monoclinic ZrO2 (space group P21/c), N on O's site next to Ti on Zr's site, charge +2, spin 1/2, on the O site with 3 Zr at a mean 2.09 Å, about C1 symmetry, nucleus: Zr with 7 O at 2.07 to 2.28 Å, 3.12 Å from the atom with the most spin / DD-PBE0 on HSE06 geometries (remark: hardly checked against measurements for such a metal; the isotropic part is numerically unsure by about 3 MHz; the isotropic part lacks core polarization) / isotropic ⁹¹Zr hyperfine coupling a: -14.2 MHz
ordered Hf0.5Zr0.5O2 (space group Pc), Hf-site W, polar orthorhombic phase, Hf and Zr in alternate (001) planes, charge +1, spin 1/2, about C1 symmetry, nucleus: Zr with 7 O at 2.03 to 2.28 Å, 3.49 Å from the atom with the most spin / HSE06 (remark: hardly checked against measurements for such a metal; the isotropic part is numerically unsure by about 3 MHz; the isotropic part lacks core polarization) / isotropic ⁹¹Zr hyperfine coupling a: -8.34 MHz
zircon (ZrSiO4), vacancy on the Si sublattice paired with a vacancy on the O sublattice, charge -1, spin 1/2, about C1 symmetry, nucleus: Zr with 8 O at 2.00 to 2.40 Å, 2.15 Å from the atom with the most spin / r2SCAN on HSE06 geometries (remark: this charge is never the stable one; the isotropic part is numerically unsure by about 3 MHz; the isotropic part lacks core polarization; in a test radical the isotropic part was over 25% off the all-electron value) / isotropic ⁹¹Zr hyperfine coupling a: -3.36 MHz